First-principles data

[r2SCAN meta-GGA] Li₃CeBi₂S₆ (No. 12): me* at 2° from a = 1.1 m_0, electron effective mass along [010] = 1.5 m_0, effective electron mass at 2° to the ab-plane normal = 1.9 m_0
[r²SCAN+U] KRaUO₄ (No. 107): electron effective mass in the ab plane = 1.9 m_0, effective electron mass in the c direction = 50 m_0
[r²SCAN+rVV10] Sr4LaY3Te8 (R-3m): absorption cross section per unit volume of a small sphere in water from 400 to 700 nm = 7.0 μm²/μm³, absorption cross section per unit volume of a small sphere in water from 700 to 1350 nm = 24 μm²/μm³
[r2SCAN meta-GGA] SrAu₁₁Zn (No. 12): N(EF) = 0.27 per eV per atom
[r2SCAN meta-GGA] Mn5S6 (P-31c): S magnetic moment = 0.00 μB
[r2SCAN meta-GGA] Y₂RuInC (No. 123): mean interband ε″ (800–2500 nm) = 21
[HSE06 hybrid DFT] RuAsP (No. 31): calculated E_gap = 1.01 eV [measured: RuAsP (phase not stated): band gap 0.8 eV]
[r²SCAN with spin–orbit coupling] Li₂AcRhH₈ (No. 164): SOC-induced valence-band spin splitting = 0.00 meV, valence-band linear Rashba/Dresselhaus spin-splitting coefficient = 0.00 eV Å, spin splitting of the conduction band = 0.00 meV, spin-splitting parameter α of the conduction band = 0.00 eV Å